Computed values

Y2Hf4C3N3 (space group P2/m) | hybrid DFT (HSE06) | calculated VBM–CBM gap: 0.0 eV
AlInCu₂Te₄ (space group No. 121) | hybrid DFT (HSE06) | calculated VBM–CBM gap: 1.2 eV
Re₃Ti₅ (space group No. 25) | HSEsol | calculated VBM–CBM gap: 0.0 eV
Al₅Cu₂Ru₂Ni (space group No. 8) | MS-PBEl | calculated VBM–CBM gap: 0.0 eV